Computed values

Crystal & Symmetry & System & Method & Remark & Calculated Eg [eV] & experiment \\
\hline
GaAuS2 & I-42d, #122 & - & B1WC & - & 0.93 & - \\
MgPtZn & Pm & - & DFT-HSE06 & - & 0.00 & - \\
Ta3NbW2Mo2 & I4mm & - & DFT-PBEsol & - & 0.00 & - \\
HgAu2SiS3Te & Cm, #8 & +2.25% biaxial strain in the (001) plane, other dimensions held & rev-vdW-DF2 & doubtful: the gap is so narrow that the bands may be crossed or inverted & 0.13 & - \\
AlNiCoNb & F-43m, #216 & at 1.5 GPa & DFT-PBEsol & - & 0.00 & - \\
CrSb2 & I4/mcm & - & DFT-HSE06 & - & 0.00 & CrSb2 (Pnnm): band gap 0.16 eV (300 to 550 K, thermal gap, resistivity versus temperature) \\
AuY & Cmcm, #63 & - & DFT-PBEsol & - & 0.00 & - \\
ScKS2 & P-3m1, #164 & - & WC & - & 1.72 & - \\